Calculated properties

1. gaseous TeMe(NHtBu), name: (tert-butylamido)(methyl)tellurium: binary-encounter-Bethe (BEB) theory on Hartree-Fock orbitals with an ωB97M-V threshold (remark: not checked against measurements) total cross section for ionization by electron impact at 8 eV 0.107 Å², total cross section for ionization by electron impact at 10 eV 0.945 Å², total cross section for ionization by electron impact at 12 eV 1.92 Å², total cross section for ionization by electron impact at 15 eV 3.94 Å², total cross section for ionization by electron impact at 20 eV 8.49 Å², total cross section for ionization by electron impact at 30 eV 15.0 Å²
2. gaseous SnCl, name: tin monochloride: binary-encounter-Bethe (BEB) theory on G0W0 levels//ωB97X-D3(BJ) (remark: not checked against measurements) total cross section for ionization by electron impact at 8 eV 0.227 Å², total cross section for ionization by electron impact at 10 eV 0.744 Å², total cross section for ionization by electron impact at 12 eV 1.39 Å², total cross section for ionization by electron impact at 15 eV 2.94 Å², total cross section for ionization by electron impact at 20 eV 5.11 Å², total cross section for ionization by electron impact at 30 eV 7.42 Å²
3. gaseous TaBr2, name: tantalum dibromide: binary-encounter-Bethe (BEB) theory on Hartree-Fock orbitals with an ωB97M-V threshold (remark: not checked against measurements; a ground state's spin is unsure) total cross section for ionization by electron impact at 8 eV 0.0163 Å², total cross section for ionization by electron impact at 10 eV 0.459 Å², total cross section for ionization by electron impact at 12 eV 1.11 Å², total cross section for ionization by electron impact at 15 eV 3.58 Å²
4. gaseous SiH2(NCMe), name: (acetonitrile)dihydridosilicon: binary-encounter-Bethe (BEB) theory on G0W0 levels//ωB97X-D3(BJ) (remark: not checked against measurements) total cross section for ionization by electron impact at 8 eV 0.289 Å², total cross section for ionization by electron impact at 10 eV 1.18 Å², total cross section for ionization by electron impact at 12 eV 2.16 Å², total cross section for ionization by electron impact at 15 eV 3.61 Å², total cross section for ionization by electron impact at 20 eV 6.07 Å², total cross section for ionization by electron impact at 30 eV 9.40 Å²
5. gaseous Co(CO)(NO)(NMe3), name: carbonyl(nitrosyl)(trimethylamine)cobalt: binary-encounter-Bethe (BEB) theory on G0W0 levels//ωB97X-D3(BJ) (remark: not checked against measurements; spin-contaminated) total cross section for ionization by electron impact at 8 eV 0.149 Å², total cross section for ionization by electron impact at 10 eV 0.831 Å², total cross section for ionization by electron impact at 12 eV 1.59 Å², total cross section for ionization by electron impact at 15 eV 2.91 Å², total cross section for ionization by electron impact at 20 eV 6.96 Å², total cross section for ionization by electron impact at 30 eV 13.6 Å²
6. gaseous MnBr(CO)2, name: bromodicarbonylmanganese: binary-encounter-Bethe (BEB) theory on G0W0 levels//ωB97X-D3(BJ) (remark: not checked against measurements) total cross section for ionization by electron impact at 8 eV 0.0661 Å², total cross section for ionization by electron impact at 10 eV 0.346 Å², total cross section for ionization by electron impact at 12 eV 1.33 Å², total cross section for ionization by electron impact at 15 eV 2.92 Å², total cross section for ionization by electron impact at 20 eV 5.50 Å², total cross section for ionization by electron impact at 30 eV 9.60 Å²
7. gaseous SrH2, name: strontium dihydride: binary-encounter-Bethe (BEB) theory on G0W0 levels//ωB97X-D3(BJ) (remark: not checked against measurements) total cross section for ionization by electron impact at 8 eV 0.158 Å², total cross section for ionization by electron impact at 10 eV 1.59 Å², total cross section for ionization by electron impact at 12 eV 3.02 Å², total cross section for ionization by electron impact at 15 eV 4.60 Å², total cross section for ionization by electron impact at 20 eV 6.13 Å², total cross section for ionization by electron impact at 30 eV 7.19 Å²
8. gaseous Lu(OH), name: hydroxolutetium: binary-encounter-Bethe (BEB) theory on G0W0 levels//ωB97X-D3(BJ) (remark: not checked against measurements) total cross section for ionization by electron impact at 8 eV 0.726 Å², total cross section for ionization by electron impact at 10 eV 1.64 Å², total cross section for ionization by electron impact at 12 eV 2.39 Å², total cross section for ionization by electron impact at 15 eV 3.51 Å², total cross section for ionization by electron impact at 20 eV 4.86 Å², total cross section for ionization by electron impact at 30 eV 6.31 Å²